Calculated properties

According to DFT (r2SCAN), CsBH4 (P4/nmm) has a calculated minimum vertical gap between the valence and conduction bands of 6.54 eV.
At the DFT (PBEsol) level, AuTh2N2 (I4/mmm, No. 139) shows a spin polarization of the current (negative for minority spin) of 0.0 %.
According to DFT (r2SCAN), cubic perovskite BaMoO3 has a ρ of 7.01 g cm⁻³, an E_coh of 5.88 eV/atom and a DOS at the Fermi level of 0.309 per eV per atom. Experiment gives it a density of 7.079 g/cm³ (perovskite type, X-ray cell volume).
At the DFT (r2SCAN) level, HfH (P42/mmc, No. 131) shows a ρ of 12.05 g cm⁻³, a signed distance to the hull of all other phases (positive above) of -13 meV per atom, an E_coh of 4.79 eV/atom and a DOS at the Fermi level of 0.36 per eV per atom.
According to DFT (PBEsol), Heusler LiPd2Ga (wavelength: 633, thickness: 10) has a lowest plasma energy ħω_p over all polarisations of 6.81 eV, a plasma frequency anisotropy ωp,mid/ωp,max along the principal axes of 1, a reflectance (633 nm) of 63 %, a −ε1/ε2 at 633 nm of 0.77, a perceptual lightness L* of 79 and an a* of 4.
At the DFT (r2SCAN) level, CsCl-type CaHg shows a planar-surface αs of 25 %, a −ε1/ε2 at 555 nm of 1.65, a reflectance (555 nm) of 75 %, a daylight transmittance at a film thickness of 10 nm of 54 % and a difference in reflectivity between polarization directions at a wavelength of 555 nm of 0 points.
According to DFT (r2SCAN), CaMg4Pd (Cmcm, No. 63) has a ρ of 2.86 g cm⁻³, an E_coh of 2.48 eV/atom and a DOS at the Fermi level of 0.496 per eV per atom.
According to DFT (PBEsol), LaCuGa4Ge2 (P4/mmm, No. 123) has an enthalpy of formation of -0.31 eV/atom.